Simulation summary

* PdIn2(110) surface (space group Fm-3m): r2SCAN electron work function 4.34 eV
* Ba2Ca2As2O (space group I4/mmm): r²SCAN+rVV10 modulus of rigidity (G) 34 GPa, elastic modulus (E) 84 GPa
* Mn4FeGe3 (space group P-31m): r2SCAN formation energy from the elements -0.18 eV per atom
* BeCdGe2P4 (space group I-4): derived from r²SCAN and from AFQMC on cohesion (with the RPA's size correction) volumetric cohesive energy from auxiliary-field quantum Monte Carlo 0.1793 eV/Å³